Pt2Ni2SiGe3 (Pm), Pb substituting for Pt (next to 5 Ge, 4 Ni and 1 Si), 1 in 8 / AM05 / D(E) averaged from about 0.4 eV below to about 0.4 eV above EF 0.397 states/eV per atom
trigonal Ti2CrMo3N6 (titanium chromium molybdenum nitride) (P-31m) / AM05 / D(E) averaged from about 0.4 eV below to about 0.4 eV above EF 0.389 states/eV per atom
hexagonal zirconium nitride (P63/mmc) / optB88-vdW / D(E) averaged from about 0.4 eV below to about 0.4 eV above EF 0.276 states/eV per atom
TaMoSe2Te2 (P-6m2) / DFT (r2SCAN) (remark: doubtful) / D(E) averaged from about 0.4 eV below to about 0.4 eV above EF 0.494 states/eV per atom